Calculated properties

PBEsol on r2SCAN geometries run on indium nitride [P6₃mc], O_N at the (0001) I1 stacking fault, in the q = +1 charge state (remark: not checked against measurements) finished: dopant segregation energy at the site closest to the fault plane, taken from the side of the polar fault with the lower dopant energy, negative values meaning segregation is favored = 0.085 eV, minimum segregation energy over sites near the planar fault, for the side of the polar fault on which the defect has the lower energy, negative if bound to the fault = 0.004 eV
LDA run on polar orthorhombic ZrO₂ (space group 29) with cation-site Ca at 3.12% and compensating O vacancies on 1.56% of the O sublattice, zero stress, one Zr₃₁CaO₆₃ special quasirandom structure (SQS) finished: average clamped static dielectric constant = 24.7, static dielectric constant along the long a axis at fixed strain = 21.1, static dielectric constant along b at fixed strain = 26.1, low-frequency dielectric constant along [001], the polar axis, at constant strain = 26.9
BEEF-vdW on rescaled rev-vdW-DF2 geometries run on Mg in place of one Si atom 4.2 Å below the Si-terminated MnP-type RhSi(011) surface, axes b < a < c (remark: the same calculation in rev-vdW-DF2 missed its lab check on pure metals) finished: energy to replace one silicon atom with magnesium using the elemental solids as reservoirs = 1.43 eV
scalar-relativistic CCSD(T) run on pair of neutral Ca and Ti atoms in vacuum, lowest state found, head-on (180° c.m. scattering), c.m. energies (remark: not checked against measurements; less sure, as one determinant describes the pair poorly) finished: classical turning point at 3 eV = 1.951 Å
DD-PBE0 on HSE06 geometries run on monoclinic HfO2 [P21/c], Co on Hf's site, charge -1, spin 2, about C1 symmetry, nucleus: Hf with 7 O at 2.04 to 2.26 Å, 3.81 Å from the atom with the most spin finished: atomic spin population (Voronoi partitioning) = 0.008 electrons
r2SCAN+rVV10 run on (101) face of alpha-cristobalite SiO₂ carrying 4.9 hydroxyls per square nanometre as single silanols, Cl atom (in Cl4W; bonded to W; Cl-W 2.29 Å; one of 2 alike) of the adsorbed product of the step O-H* + WCl5 → O-WCl4* + HCl, θ = 0.61 nm⁻² (remark: the product may have lower forms) finished: height relative to the topmost heavy atom of the surface before adsorption = 1.2 Å
r2SCAN+rVV10 run on HfO₂ (polar orthorhombic, No. 29) doped with Ga and Ta on 12.5% and 12.5% of the cation sites respectively, stress-free, one Hf₂₄Ga₄Ta₄O₆₄ SQS, monodomain, 1 = long axis, 3 = polarization direction with fluorite as the nonpolar reference finished: C33 at fixed internal atomic coordinates = 466 GPa
optB88-vdW//rev-vdW-DF2 run on elementary step CH₃CH(CH₃)CH₃* → CH₃C(CH₃)CH₃* + H* on the N-terminated (10-11) surface of ε-phase TaN (remark: the same calculation in rev-vdW-DF2 missed its lab check) finished: intrinsic activation energy of the surface step, from the adsorbed reactant = 0.57 eV, E_TS relative to the gas-phase reactant = -0.20 eV